{"formula": "tetragonal AlSr2O3I", "sg": "P4/nmm", "xc": "r2SCAN+rVV10", "E_f [eV per atom]": -2.97}
{"formula": "Tl2ThTe3", "sg": "C2/m", "xc": "r2SCAN+rVV10", "E_f [eV per atom]": -0.93}
{"formula": "triclinic SbTeF7", "sg": "P1", "xc": "r2SCAN+rVV10", "E_f [eV per atom]": -2.36}
{"formula": "tetragonal Y2NF3", "sg": "I-42d", "xc": "r2SCAN0", "E_f [eV per atom]": -3.67}